Calculations on TiAu4Al3 (space group P4/mmm) with N12 yield a volume of 16 Å³/atom.